First-principles data

RPBE+D3 gives Al₂GaInSe₆ [P1] an energy of mixing from GaAlSe3 and InAlSe3 in the Cc structure of 2.080 meV/atom.